{"compound": "SrGeOSe2", "space_group": "P212121", "method": "r2SCAN", "F_vib including zero-point energy at 50 K [meV/atom]": 39, "F_vib including zero-point energy at 100 K [meV/atom]": 34, "F_vib including zero-point energy at 200 K [meV/atom]": 13, "F_vib including zero-point energy at 298 K [meV/atom]": -17, "F_vib including zero-point energy at 600 K [meV/atom]": -152, "F_vib including zero-point energy at 1000 K [meV/atom]": -388}
{"compound": "In2BiSe4I", "space_group": "Pnma", "method": "r2SCAN+rVV10", "F_vib including zero-point energy at 50 K [meV/atom]": 20, "F_vib including zero-point energy at 100 K [meV/atom]": 12, "F_vib including zero-point energy at 200 K [meV/atom]": -17, "F_vib including zero-point energy at 298 K [meV/atom]": -57, "F_vib including zero-point energy at 600 K [meV/atom]": -225, "F_vib including zero-point energy at 1000 K [meV/atom]": -509}
{"compound": "Cu2HgSiTeS3", "space_group": "Cm", "method": "r2SCAN", "F_vib including zero-point energy at 50 K [meV/atom]": 34, "F_vib including zero-point energy at 100 K [meV/atom]": 29, "F_vib including zero-point energy at 200 K [meV/atom]": 8, "F_vib including zero-point energy at 298 K [meV/atom]": -23, "F_vib including zero-point energy at 600 K [meV/atom]": -162, "F_vib including zero-point energy at 1000 K [meV/atom]": -403}
{"compound": "tetragonal Pb2CsCl5", "method": "r2SCAN+rVV10", "F_vib including zero-point energy at 50 K [meV/atom]": 19, "F_vib including zero-point energy at 100 K [meV/atom]": 11, "F_vib including zero-point energy at 200 K [meV/atom]": -19, "F_vib including zero-point energy at 298 K [meV/atom]": -60, "F_vib including zero-point energy at 600 K [meV/atom]": -232, "F_vib including zero-point energy at 1000 K [meV/atom]": -519}